formula; space group; method; density of states N(E) averaged over approximately EF ± 0.2 eV [states/eV per atom]; spin polarisation in the vicinity of the Fermi level [%]; G_Hill [GPa]; Young's modulus E in the Hill approximation [GPa]; largest local spin magnetic moment μ_spin [μ_B]; isotropic Poisson ratio (VRH)
Ni3Ag2Cu2; C2/m; DFT (PBEsol); 1.037; -9.96; 56.39; 152.5; 0.051; 0.352